1. rhombohedral Cs2LiScCl6 (R-3m): GGA-PBE m_h* (harmonic average over directions) 1.688 m_0